Computed values

1. AB-type thermal ALD process (A = Ni(Me-amd)2, B = SiH2I2) for NiSi on NiSi(111) terminated by both Ni and Si, doses: 10 Pa for 2 s then 100 Pa for 10 s, with 5 s purges, Me-amd: N,N'-dimethylacetamidinate: a mean-field microkinetic model on r2SCAN+rVV10//rev-vdW-DF2 (worse than guessing on published processes) (remark: this model missed its lab check; growth from the precursor alone may be false; the precursor already loosens a ligand as it lands; the model has no sink for the precursor's carbon, so any that stays limits growth; unlimited, CVD-like growth from an endless supply of gas, off the film's composition, with solid C favoured; not yet steady; the outcome rests on a by-product's vapour pressure, which is very unsure) net Ni growth per cycle at 300 °C 280 atoms/nm², net Si growth per cycle at 300 °C 0.67 atoms/nm²
2. three-step CpNi(allyl)/HI/H2 thermal ALD process for Ni on a Ni(111) surface, doses: 10 Pa for 2 s then 100 Pa for 10 s then 100 Pa for 10 s, with 5 s purges: a mean-field microkinetic model on RPBE//rev-vdW-DF2 (worse than guessing on published processes) (remark: this model missed its lab check; the model has no sink for the precursor's carbon, so any that stays limits growth; no growth of Ni; that may be false, as this functional puts deposition too far uphill) net Ni growth per cycle at 100 °C 0.00 atoms/nm²